DFT results

AsFeO₆Si (space group P3̄1c, trigonal) / HSE06 hybrid DFT / formation energy -1.87 eV/atom
NaLi6Au5 (space group Immm), compare: mixture / PBEsol against the same mixture relaxed again / energy in PBEsol above the mixture of its competing phases 23 meV per atom